Simulation summary

compound & symmetry & system & method & remark & result \\
\hline
Zr2Cu2GeSiSb2 & P-4m2, No. 115 & neutral Cu antisite on the Si site (Cu_Si), 32-atom cell, from the pure elements & LDA & doubtful: it includes the strain energy of another functional's geometry & formation energy 1.03 eV \\
CdZnO2 & Pna21 & (100) surface, 14.7 Å film & r2SCAN+rVV10 & - & calculated band gap 0.59 eV \\